First-principles data

compound, case, functional, remark, charge state with minimum formation energy at the GaN VBM [e], stable charge state at the CBM of GaN [e]
Ga dangling bond with three N back-bonds and added SH near the SiO2 interface on the polar faces of GaN, "0.6 Å into the GaN from interface 1, the Ga face, (0001), of GaN against SiO2", hybrid DFT (HSE06), one site in one model; shallow levels aren't counted; a lower structure may be missing; the passivant also bonds to other atoms; a nearby site is lower; a lower state of another sort isn't counted; its depth differs with its charge, 2, 0.00
C on Ga's site with added H near the interface of Si3N4 on the polar faces of GaN, "0.5 Å into the GaN from interface 1, the Ga face, (0001), of GaN against Si3N4", hybrid DFT (HSE06), one site in one model; shallow levels aren't counted; includes a wider rearrangement of the stack, 2, 0.00